Calculated properties

Crystal, Symmetry, System, Theory, Result
ordered W0.5Mo1.5N, P-4m2, "neutral missing N atom (next to 2 Mo and 4 W), 24 atoms/cell", r²SCAN, density of states within about 0.4 eV of the Fermi level 0.579 states/eV per atom
(110)-oriented Ti2TaNbC4 surface, P4mm, 6.6-Å-thick slab, HSE, calculated band gap 0.0 eV